LDA run on InGaS2, two-dimensional crystal, two layers, turned 180°, S over Ga (remark: doubtful) finished: EA = 4.6 eV